Simulation summary

a-InGaZnO (In:Ga:Zn = 1:3:2), O atom (neighbours Ga at 1.86 Å (which has 4 O), Ga at 1.87 Å (4 O), Zn at 2.16 Å (4 O), Zn at 2.33 Å (4 O)), defect-free quenched model 2 in its rearranged, lower-energy state, convolved with a 1 eV broadening function, energy axis calibrated on the observed ZnO peak by r²SCAN with half a core hole (remark: such values missed their lab check; a learned potential made the glass) -> O K-edge absorption onset at a cross section of 0.25 Mb 532.84 eV, centre of gravity of the oxygen K-edge X-ray absorption spectrum over 528–548 eV 538.94 eV, 1st peak energy in O K-XANES (of 3 peaks) 535.0 eV, E<sub>peak</sub> (O K-edge XAS, 2nd of 3 peaks) 537.3 eV, E<sub>peak</sub> (O K-edge absorption, peak 3 of 3) 545.4 eV
a-InGaZnO (In:Ga:Zn = 1:1:2), O atom (of a hydroxyl; neighbours Ga at 1.95 Å (which has 4 O), Zn at 2.01 Å (4 O), In at 2.35 Å (5 O); H at 0.981 Å; 0.98 Å from the defect) at interstitial H (charge +1; as a hydroxyl; nearest metals Ga at 2.5 Å, Zn at 2.6 Å, Zn at 2.6 Å, Ga at 2.7 Å and In at 2.7 Å), broadened by 1 eV, energy scale aligned to the experimental peak of ZnO by LAK with a full core hole on r²SCAN geometries (remark: such values missed their lab check; a learned potential made the glass) -> O K-edge absorption onset at a cross section of 0.25 Mb 534.36 eV, centre of gravity of the oxygen K-edge X-ray absorption spectrum over 528–548 eV 539.51 eV, 1st peak energy in O K-XANES (of 2 peaks) 536.0 eV, E<sub>peak</sub> (O K-edge XAS, 2nd of 2 peaks) 539.0 eV
amorphous In2O3, O atom (neighbours In at 2.10 Å (which has 5 O), In at 2.21 Å (6 O), In at 2.21 Å (6 O); 2.48 Å from the defect) at an O vacancy (charge +2; the missing O was bonded to 3 In; nearest metals In at 2.5 Å, In at 2.7 Å, In at 2.8 Å, In at 2.9 Å and In at 3.6 Å), 1 eV broadening, energy scale calibrated to ZnO's measured peak by r²SCAN with half a core hole (remark: such values missed their lab check; a learned potential made the glass) -> O K-edge absorption onset at a cross section of 0.25 Mb 530.34 eV, centre of gravity of the oxygen K-edge X-ray absorption spectrum over 528–548 eV 538.08 eV, 1st peak energy in O K-XANES (of 3 peaks) 533.2 eV, E<sub>peak</sub> (O K-edge XAS, 2nd of 3 peaks) 538.5 eV, E<sub>peak</sub> (O K-edge absorption, peak 3 of 3) 541.4 eV
a-InGaZnO (In:Ga:Zn = 5:1:6), O atom (neighbours Zn at 1.95 Å (which has 4 O), Zn at 1.95 Å (4 O), In at 2.12 Å (5 O), Zn at 2.14 Å (5 O)), defect-free, melt-quenched sample 4, broadened by 1 eV, energy scale aligned to the experimental peak of ZnO by LAK with a full core hole on r²SCAN geometries (remark: such values missed their lab check; a learned potential made the glass) -> O K-edge absorption onset at a cross section of 0.25 Mb 531.55 eV, centre of gravity of the oxygen K-edge X-ray absorption spectrum over 528–548 eV 538.79 eV, 1st peak energy in O K-XANES (of 3 peaks) 534.3 eV, E<sub>peak</sub> (O K-edge XAS, 2nd of 3 peaks) 538.6 eV, E<sub>peak</sub> (O K-edge absorption, peak 3 of 3) 543.5 eV